Computed values

compound, space group, case, functional, out-of-plane strain ε⊥ for the (110) orientation [%]
tetrataenite (NiFe), -, under biaxial strain of +2% in the (110) plane, PBEsol, -2.671
HfWO₄, "P4/mmm, No. 123", under biaxial strain of +3% in the (110) plane, PBEsol, -1.866
HfO₂, "P4₂/nmc, No. 137", under biaxial strain of +1% in the (110) plane, PBEsol, -0.404
Mg₇V, "I4/mmm, No. 139", under biaxial strain of +2.4% in the (110) plane, PBE, -3.136
NbZrSi2O8, I-4m2, -1.5% biaxial strain in the (110) plane, PBEsol, 1.980
HfZr3O8, P-42m, -1% biaxial strain in the (110) plane, PBEsol, 0.824
TiVO₄, "I-4m2, No. 119", under biaxial strain of -2% in the (110) plane, PBE, 2.105
CsMn₂P₂, "I4/mmm, No. 139", under biaxial strain of -0.75% in the (110) plane, PBE, 0.236